First-principles data

When InAl2 (I4/mmm) (at 4 GPa) is calculated with DFT-PBEsol (remark: without LO-TO splitting), the top zone-centre optical mode is 293 cm-1. When ZrNb3O8 (Pmm2) is calculated with SevenNet-0 (machine-learned potential) (remark: without LO-TO splitting), the top zone-centre optical mode is 718 cm-1.